DFT results

r2SCAN run on Pt4RhFe5 in Pmmm finished: resistivity–mean free path product along the worst axis = 38.5 ×10⁻¹⁶ Ω m²
r2SCAN+rVV10 run on Ba4RhAuZn2 in P-6m2 finished: resistivity–mean free path product along the worst axis = 45.0 ×10⁻¹⁶ Ω m²
r2SCAN run on Pd3Hf2Ca in P4/mmm finished: resistivity–mean free path product along the worst axis = 23.2 ×10⁻¹⁶ Ω m²
r2SCAN run on AgMg3Sr in P21/m finished: resistivity–mean free path product along the worst axis = 19.4 ×10⁻¹⁶ Ω m²
r2SCAN+rVV10 run on IrPtBi4 in P2/m finished: resistivity–mean free path product along the worst axis = 12.6 ×10⁻¹⁶ Ω m²
r2SCAN run on Ga4CuCo3 in P4/mmm finished: resistivity–mean free path product along the worst axis = 42.4 ×10⁻¹⁶ Ω m²
r2SCAN run on Ru6TaTi5 in Immm finished: resistivity–mean free path product along the worst axis = 20.5 ×10⁻¹⁶ Ω m²
r2SCAN run on Ga3RhBa4 in Pmm2 finished: resistivity–mean free path product along the worst axis = 59.0 ×10⁻¹⁶ Ω m²
r2SCAN run on Pt4HfCa2Ge3 in P-4m2 finished: resistivity–mean free path product along the worst axis = 23.4 ×10⁻¹⁶ Ω m²
r2SCAN run on In3ZnRh3 in R-3m finished: resistivity–mean free path product along the worst axis = 18.6 ×10⁻¹⁶ Ω m², transport spin polarization = 13 %
r2SCAN run on Au2YGe2 in I4/mmm finished: resistivity–mean free path product along the worst axis = 18.9 ×10⁻¹⁶ Ω m²
r2SCAN run on Sr2Ag6InGa in C2/m finished: resistivity–mean free path product along the worst axis = 28.3 ×10⁻¹⁶ Ω m²